| Formula | Symmetry | Method | Result | lab value |
|---|---|---|---|---|
| NaIrSbO6 | P2/c | r²SCAN | volumetric mass density 6.00 g cm⁻³; crystal binding energy relative to isolated atoms 4.32 eV atom⁻¹ | - |
| Dy6Nb5S16 | Cm | r²SCAN | volumetric mass density 6.22 g cm⁻³; E_compound − E_competing phases -15 meV per atom; density of states at the Fermi energy 0.08 per eV per atom | - |
| Ba(N3)2 | Fddd | r²SCAN | volumetric mass density 3.05 g cm⁻³; E_compound − E_competing phases 65 meV per atom; crystal binding energy relative to isolated atoms 4.63 eV atom⁻¹ | Ba(N3)2 (P21/m): density = 3.22 g/cm³ |
| double perovskite Sr2CaReO6 | - | r²SCAN | volumetric mass density 6.00 g cm⁻³; E_compound − E_competing phases -22 meV per atom; crystal binding energy relative to isolated atoms 5.78 eV atom⁻¹; density of states at the Fermi energy 0.12 per eV per atom | - |
| c-Zr3N4 | - | r²SCAN | volumetric mass density 7.03 g cm⁻³; E_compound − E_competing phases 61 meV per atom; crystal binding energy relative to isolated atoms 6.92 eV atom⁻¹ | density = 7.15 g/cm³ (cubic (c-Zr3N4)) |
| RbKFe4O8 | R3 | r²SCAN | volumetric mass density 3.76 g cm⁻³; crystal binding energy relative to isolated atoms 4.66 eV atom⁻¹; density of states at the Fermi energy 0.19 per eV per atom | - |
| LiCa2Mg | Pm-3m | r²SCAN | volumetric mass density 1.45 g cm⁻³; E_compound − E_competing phases 19 meV per atom; crystal binding energy relative to isolated atoms 1.90 eV atom⁻¹; density of states at the Fermi energy 0.85 per eV per atom | - |
| Sc5Sn3 | Pbam | r²SCAN | volumetric mass density 5.02 g cm⁻³; E_compound − E_competing phases 100 meV per atom; crystal binding energy relative to isolated atoms 4.39 eV atom⁻¹; density of states at the Fermi energy 0.73 per eV per atom | - |
| C3NI | P21/m | r2SCAN+rVV10 | volumetric mass density 2.86 g cm⁻³; E_compound − E_competing phases 864 meV per atom; crystal binding energy relative to isolated atoms 5.02 eV atom⁻¹ | - |
| V2SiO4 | Fd-3m | r2SCAN+U | volumetric mass density 4.61 g cm⁻³ | - |
| Ba2EuI4Br2 | P-1 | GGA-PBE | volumetric mass density 3.74 g cm⁻³; E_compound − E_competing phases 48 meV per atom; crystal binding energy relative to isolated atoms 3.40 eV atom⁻¹ | - |
| Sc2TiFeIr4B2 | P4/mbm | r²SCAN | volumetric mass density 12.56 g cm⁻³; E_compound − E_competing phases -1 meV per atom; crystal binding energy relative to isolated atoms 6.74 eV atom⁻¹; density of states at the Fermi energy 0.08 per eV per atom | - |